* Al6SbP2As3 (Cm, No. 8): PBEsol (remark: doubtful: it includes the strain energy of another functional's geometry) excess enthalpy over a mechanical mixture of R3m Al2PAs and R3m Al2SbAs 0.081 meV/atom